Computed values

[r2SCAN meta-GGA] ordered Ga₀.₂Al₀.₈N in I-4: heat of formation = -1.42 eV/atom
[r2SCAN meta-GGA] langasite-type lanthanum gallium germanate(20-21) slab: surface energy = 1.20 J/m2
[r2SCAN meta-GGA] Ni₃RuPt₂ in C2/m: site magnetic moment (max.) = 1.02 Bohr magnetons, magnetization = 0.64 T, unsigned degree of spin polarisation at E_F = 55 %, energy by which FM order is favored over the best competing order = 34 meV per magnetic atom
[r2SCAN meta-GGA] YHfPt₆(01-12) slab in R-3m: E_vac − E_F = 4.77 eV
[r²SCAN+rVV10] NaYZn₂S₄ in P-3m1: crystallographic density D_x = 3.66 g/cm³, energy relative to the most stable decomposition products = 68 meV atom⁻¹, E_coh = 4.14 eV/atom
[r2SCAN meta-GGA] CuAl₃As₂Se₂ in P-4m2: computed minimum direct band gap = 1.40 eV
[r²SCAN+rVV10] Mg₆AsPN₂ in R32: magnetic moment per atom = 0.00 Bohr magnetons per atom
[r2SCAN meta-GGA] LiTi5O8 in C2/m: crystallographic density D_x = 4.24 g/cm³, energy relative to the most stable decomposition products = 95 meV atom⁻¹, E_coh = 6.40 eV/atom, DOS(E_F) = 0.30 per eV per atom
[HSE06 hybrid DFT] ordered Mg₀.₂Cd₀.₂Zn₀.₆O in P2₁/c: magnetic moment per atom = 0.00 Bohr magnetons per atom
[r2SCAN meta-GGA] Sr₅O(PO₄)₃ in P6₃/m: magnetic moment per atom = 0.00 Bohr magnetons per atom
[r2SCAN meta-GGA] Pt₂ZrAl in P6₃/mmc: magnetic moment per atom = 0.00 Bohr magnetons per atom
[r²SCAN+rVV10] ordered SnSe₀.₇₅S₁.₂₅ in Cm: shear modulus = 29 GPa, elastic modulus = 71 GPa
[HSE06 hybrid DFT] Sn₃O₂F₂ in Cmc2₁: computed minimum direct band gap = 1.43 eV, computed band gap including spin-orbit coupling = 1.40 eV
[r2SCAN meta-GGA] CaYAgHgO4 in P2/m: magnetic moment per atom = 0.00 Bohr magnetons per atom
[r²SCAN+rVV10] MnGeF₈ in C2/m: energy relative to the most stable decomposition products = 28 meV atom⁻¹
[r²SCAN+rVV10] GdAg₈Hg₁₅ZnB₇Se₃₂ in P-4: crystallographic density D_x = 7.23 g/cm³, energy relative to the most stable decomposition products = 70 meV atom⁻¹, E_coh = 2.94 eV/atom
[r2SCAN meta-GGA] MgHf₄Nb₆Sn₄C₈ in P2/m, Heᵢ: He binding energy (one added atom) = -0.58 eV, ΔV on adding one He atom = 4.6 Å3, net spin moment change of the simulation cell after inserting one helium atom = 0.00 Bohr magnetons
[r2SCAN meta-GGA] W₃Te₃Se(10-11) slab in R-3: ΔE_ads of undissociated H₂ at the r²SCAN level = -0.51 eV
[r²SCAN+rVV10] Ga₂SiSe₅(100) slab in C222₁: valence band maximum below the vacuum level = 5.51 eV
[r2SCAN meta-GGA] RbLiCuAlSnS₅(201) slab in P222₁: surface energy = 0.50 J/m2
[r2SCAN meta-GGA] Hf3Pd6In in P4/mmm: heat of formation = -0.77 eV/atom
[r2SCAN meta-GGA] CsYRu4Ge2As2 in P4/mmm: crystallographic density D_x = 7.19 g/cm³, energy relative to the most stable decomposition products = -4 meV atom⁻¹, E_coh = 4.97 eV/atom, DOS(E_F) = 0.25 per eV per atom
[HSE06 hybrid DFT] Bi₂CoIrSe₂ in P2₁2₁2₁: computed electronic band gap = 0.83 eV
[r²SCAN+rVV10] Pa₂GeSe(001) slab in I4₁/amd: E_vac − E_F = 3.42 eV